## monoclinic ZrO$_{2}$, F in an interstitial position (F$_{i}$)
hybrid DFT (HSE06) results
remark: F_i(+1) can rearrange into a lower defect; F_i can rearrange into a lower defect; shallow levels aren't counted
highest thermodynamically stable charge state: 1 e